crystal, space group, system, theory, V/N [Å3/atom]
AuSn2Sb3, No. 9, -, r2SCAN meta-GGA, 33.8
Ni2PdCuSn4, P-3m1, -, DFT-LDA, 17.5
ZnNbVO6, No. 8, under uniaxial strain of +1% in the [100] direction, PET-OMat-S (machine-learned potential), 12.3
InSnO3, No. 162, -, r2SCAN meta-GGA, 17.2
Co3Ga2Zn2, No. 166, -, DFT (PBEsol), 12.6
Cs2MoBr5I, No. 107, -1.5% isotropic strain within the (001) plane, MACE-MPA-0 (machine-learned potential), 38.3
CaCu4SbAs, Cmmm, at 6 GPa, r2SCAN meta-GGA, 15.9
GeSeTe, Immm, at 4.5 GPa, rVV10, 27.6
In4SiO8, No. 12, -, r2SCAN meta-GGA, 13.0
BaScAgSe3, No. 11, +0.8% isotropic strain within the (001) plane, r2SCAN meta-GGA, 26.4
PbTaNO2, No. 74, -, SevenNet-0 (machine-learned potential), 13.7
BaRu2Ge2, No. 70, -1.5% isotropic strain within the (010) plane, PET-OMAD-S (machine-learned potential), 20.6
C2H6Mg, No. 14, -, r2SCAN+rVV10, 8.4
LaRhIn4Si2, P4/mmm, -, HSE06 hybrid DFT, 22.1
SrCu3Ge4O12, No. 204, -1% isotropic strain within the (001) plane, r2SCAN meta-GGA, 9.5
La3Pd4Zn4, No. 71, -, HSE06 hybrid DFT, 20.8
Zn2VSe4, No. 82, -1.2% isotropic strain within the (001) plane, PET-OMat-S (machine-learned potential), 24.6
Mn5Ta, No. 189, -, DFT (PBEsol), 11.8
Ta4C3P, No. 166, -, HSE06 hybrid DFT, 12.2
YCuNiGe2, No. 119, -, r2SCAN meta-GGA, 16.3
tristrontium dinitride, No. 12, -, PET-OMat-S (machine-learned potential), 22.4
double perovskite La2ZnPtO6, -, -, r2SCAN meta-GGA, 12.7
ordered Sn0.4Ge0.6Se0.4Te0.6, No. 44, -, r2SCAN meta-GGA, 28.3
BaMoS3, No. 221, -, rMS-RPBEl, 22.3